DFT results

Q: What does r²SCAN on r²SCAN+rVV10 geometries give for a freestanding ZrO2 membrane with (112) faces and 8 cation layers, derived from the tetragonal P42/nmc polymorph (indexing cell 3.6 Å × 3.6 Å × 5.2 Å, O-to-NH substitution density of 3 per 37 Å² per side) (remark: not checked against measurements)?
A: The specific surface energy (mean of both faces, relative to the crystal and free NH3 and H2O at 0 K) is 2.87 J/m^2, the ΔE vs. bulk m-phase (P21/c) and free NH3 and H2O at 0 K is 906.9 meV per cation, the energy of the parent bulk crystal relative to the bulk monoclinic (P21/c) phase is 79.8 meV per cation and the reaction energy ΔE per replacement of O with NH on the pristine film, consuming NH3 and releasing H2O (negative if favourable) is 0.889 eV.

Task: estimate the PBEsol on r²SCAN+rVV10 geometries result for a free-standing (100) film of 6 cation layers cut from monoclinic (P21/c) HfO2 (with 3 H2O taken up on each face per 27 Å² cell) (remark: the same calculation in r2SCAN+rVV10 missed its lab check).
Answer: specific surface energy (mean of both faces, relative to the crystal and free H2O at 0 K) -0.50 J/m^2 and adsorption energy per H2O relative to the bare film (negative if favorable) -1.309 eV

Task: estimate the one-shot HSE06 on r²SCAN+rVV10 orbitals and geometries result for an m-Hf0.5Zr0.5O2 (100) slab in vacuum (P21/c, 6 cation layers) (interleaved Hf and Zr planes, each face modified by 2 replacement(s) of one O with 2 F per 27 Å² cell) (remark: not checked against measurements).
Answer: specific surface energy (mean of both faces, relative to the crystal and free HF and H2O at 0 K) -0.83 J/m^2, ΔE vs. bulk m-phase (P21/c) and free HF and H2O at 0 K -237.9 meV per cation, oxygen-to-fluorine substitution energy of the bare film per O replaced by 2 F (reactant HF, byproduct H2O, negative if favorable) -2.185 eV and shift in bulk-based ionization potential from the bare-slab value (averaged over both surfaces) -0.19 eV